amorphous mixed oxide of indium, gallium and zinc in the atomic proportions 4:2:3, Ga atom (bonded to 4 O; 3.29 Å from the defect) at an O vacancy with one H 2.2 Å away (charge -1; as H on metal; the missing O was bonded to 2 In and 2 Ga; the metals nearest to the vacant site are In at 1.5 Å, Zn at 1.7 Å, In at 2.3 Å, Ga at 2.8 Å and Ga at 3.7 Å) by LAK on r2SCAN geometries (remark: such values missed their lab check; a learned potential made the glass; metals trap two of the electrons, and in HSE06 such forms are almost never as stable as charge +1) => ⁷¹Ga QCC (C_Q) -5.7 MHz
amorphous In-Ga oxide (In:Ga = 1:5), Ga atom (bonded to 4 O; 3.64 Å from the defect) at an O vacancy holding one H (charge +1; as H on metal; the missing O was bonded to 1 In and 2 Ga; nearest metals Ga at 1.6 Å, Ga at 2.0 Å, In at 2.5 Å, Ga at 3.3 Å and Ga at 3.6 Å) by LAK on r2SCAN geometries (remark: such values missed their lab check; a learned potential made the glass; the sign means little, as η is near 1) => ⁷¹Ga QCC (C_Q) -11.0 MHz
amorphous mixed oxide of indium, gallium and zinc in the atomic proportions 2:3:1, Ga atom (neighbours O at 1.82, 1.85, 1.88 and 1.88 Å; nearest metal Ga at 3.06 Å; 2.41 Å from the defect) at interstitial H (charge +1; as a hydroxyl; nearest metals Ga at 2.4 Å, Ga at 2.6 Å, In at 2.7 Å, Ga at 2.8 Å and Ga at 3.0 Å) by HSE06 on r2SCAN geometries (remark: such values missed their lab check; a learned potential made the glass) => ⁷¹Ga QCC (C_Q) -15.0 MHz, quadrupolar asymmetry parameter η<sub>Q</sub> 0.58
amorphous indium gallium oxide with an atomic In:Ga ratio of 1:2, Ga atom (bonded to 4 O at 1.81 to 1.95 Å), defect-free, melt-quenched sample 6 by HSE06 on r2SCAN geometries (remark: such values missed their lab check; a learned potential made the glass) => ⁷¹Ga QCC (C_Q) -23.7 MHz
amorphous gallium zinc oxide with an atomic Ga:Zn ratio of 5:1, Ga atom (bonded to 4 O at 1.83 to 1.89 Å) (the lower in coupling of 2 such), defect-free, melt-quenched sample 3 by HSE06 on r2SCAN geometries (remark: such values missed their lab check; a learned potential made the glass) => ⁷¹Ga QCC (C_Q) 12.1 MHz
amorphous mixed oxide of indium, gallium and zinc in the atomic proportions 1:1:2, Ga atom (bonded to 4 O; 2.96 Å from the defect) at an O vacancy with one H 2.4 Å away (charge -1; as H on metal; the missing O was bonded to 1 In, 1 Ga and 2 Zn; the metals nearest to the vacant site are Zn at 1.5 Å, Zn at 1.6 Å, In at 2.0 Å, Ga at 3.0 Å and Ga at 3.6 Å) by r2SCAN meta-GGA (remark: such values missed their lab check; a learned potential made the glass; it may ionize in a larger cell; metals trap two of the electrons, and in HSE06 such forms are almost never as stable as charge +1; includes a lasting rearrangement of the glass) => ⁷¹Ga QCC (C_Q) 32.4 MHz, quadrupolar asymmetry parameter η<sub>Q</sub> 0.20
amorphous indium gallium oxide with an atomic In:Ga ratio of 2:1, Ga atom (neighbours O at 1.83, 1.85 and 1.90 Å; H at 1.58 Å; nearest metal Ga at 3.01 Å; 1.58 Å from the defect) at an O vacancy holding two H (charge 0; as two H on metals; the missing O was bonded to 2 In and 2 Ga; nearest metals Ga at 2.0 Å, Ga at 2.0 Å, In at 2.6 Å, In at 2.6 Å and Ga at 3.5 Å) by LAK on r2SCAN geometries (remark: such values missed their lab check; a learned potential made the glass) => ⁷¹Ga QCC (C_Q) 11.7 MHz, quadrupolar asymmetry parameter η<sub>Q</sub> 0.76
amorphous gallium zinc oxide with an atomic Ga:Zn ratio of 2:1, Ga atom (with a share of the trapped electrons; neighbours O at 1.85 and 1.95 Å; nearest metal Zn at 2.43 Å; 3.57 Å from the defect) at interstitial H (charge -1; as a hydroxyl; nearest metals Ga at 2.4 Å, Zn at 2.4 Å, Zn at 2.5 Å, Ga at 3.0 Å and Ga at 3.4 Å) by HSE06 on r2SCAN geometries (remark: such values missed their lab check; a learned potential made the glass; metals trap two of the electrons; includes a lasting rearrangement of the glass) => ⁷¹Ga QCC (C_Q) 46.7 MHz, quadrupolar asymmetry parameter η<sub>Q</sub> 0.84
melt-quenched amorphous InGaZnO<sub>4</sub> (quench rate 3 K/ps), Ga atom (bonded to 5 O; 3.64 Å from the defect) at interstitial H (charge +1; as a hydroxyl; nearest metals Ga at 2.4 Å, Zn at 2.5 Å, In at 2.9 Å, Zn at 3.0 Å and Ga at 3.3 Å) by r2SCAN meta-GGA (remark: such values missed their lab check; a learned potential made the glass; the sign means little, as η is near 1) => ⁷¹Ga QCC (C_Q) -16.9 MHz, quadrupolar asymmetry parameter η<sub>Q</sub> 0.94
amorphous Ga2O3, Ga atom (bonded to 4 O; to 5 O without the defect; 2.46 Å from the defect) at interstitial H (charge -1; as H on metal; nearest metals Ga at 1.5 Å, Ga at 2.5 Å, Ga at 2.8 Å, Ga at 3.0 Å and Ga at 3.2 Å) by r2SCAN meta-GGA (remark: such values missed their lab check; a learned potential made the glass; usually not the lowest form at this charge; includes a lasting rearrangement of the glass) => ⁷¹Ga QCC (C_Q) 17.9 MHz, quadrupolar asymmetry parameter η<sub>Q</sub> 0.64
amorphous In-Ga oxide (In:Ga = 1:1), Ga atom (bonded to 5 O; 3.34 Å from the defect) at interstitial H (charge -1; as a hydroxyl; nearest metals Ga at 2.3 Å, Ga at 2.5 Å, In at 2.6 Å, Ga at 2.6 Å and In at 2.9 Å) by HSE06 on r2SCAN geometries (remark: such values missed their lab check; a learned potential made the glass; metals trap two of the electrons, and in HSE06 such forms are almost never as stable as charge +1; includes a lasting rearrangement of the glass) => ⁷¹Ga QCC (C_Q) -25.4 MHz
amorphous mixed oxide of indium, gallium and zinc in the atomic proportions 1:2:1, Ga atom (bonded to 5 O; 3.64 Å from the defect) at an O vacancy (charge 0; the missing O was bonded to 1 In and 2 Ga; nearest metals Ga at 1.6 Å, In at 1.9 Å, Ga at 2.4 Å, Zn at 2.8 Å and In at 3.6 Å) by HSE06 on r2SCAN geometries (remark: such values missed their lab check; a learned potential made the glass; the sign means little, as η is near 1) => ⁷¹Ga QCC (C_Q) 9.8 MHz
amorphous In-Ga-Zn oxide (In:Ga:Zn = 1:1:4), Ga atom (bonded to 4 O; 3.54 Å from the defect) at interstitial H (charge -1; as a hydroxyl; nearest metals Ga at 2.4 Å, Ga at 2.6 Å, Ga at 2.6 Å, Zn at 2.7 Å and Zn at 2.8 Å) by LAK on r2SCAN geometries (remark: such values missed their lab check; a learned potential made the glass; it may ionize in a larger cell; metals trap two of the electrons, and in HSE06 such forms are almost never as stable as charge +1; includes a lasting rearrangement of the glass; the sign means little, as η is near 1) => ⁷¹Ga QCC (C_Q) 10.0 MHz
amorphous gallium zinc oxide with an atomic Ga:Zn ratio of 1:1, Ga atom (bonded to 4 O; 3.59 Å from the defect) at interstitial H (charge +1; as a hydroxyl; nearest metals Zn at 2.3 Å, Zn at 2.4 Å, Zn at 2.4 Å, Zn at 2.6 Å and Ga at 3.6 Å) by r2SCAN meta-GGA (remark: such values missed their lab check; a learned potential made the glass) => ⁷¹Ga QCC (C_Q) -26.6 MHz, quadrupolar asymmetry parameter η<sub>Q</sub> 0.43
amorphous mixed oxide of indium, gallium and zinc in the atomic proportions 1:4:1, Ga atom (bonded to 5 O; 3.74 Å from the defect) at an O vacancy (charge 0; the missing O was bonded to 1 In, 1 Ga and 1 Zn; nearest metals Ga at 1.5 Å, In at 1.6 Å, Zn at 2.2 Å, Ga at 3.3 Å and Ga at 3.6 Å) by HSE06 on r2SCAN geometries (remark: such values missed their lab check; a learned potential made the glass) => ⁷¹Ga QCC (C_Q) -10.0 MHz
amorphous mixed oxide of indium, gallium and zinc in the atomic proportions 3:2:1, Ga atom (bonded to 4 O; 3.74 Å from the defect) at an O vacancy (charge +2; the missing O was bonded to 2 In and 1 Ga; nearest metals Ga at 2.1 Å, In at 2.4 Å, In at 2.4 Å, In at 3.5 Å and Ga at 3.7 Å) by r2SCAN meta-GGA (remark: such values missed their lab check; a learned potential made the glass) => ⁷¹Ga QCC (C_Q) 4.7 MHz, quadrupolar asymmetry parameter η<sub>Q</sub> 0.89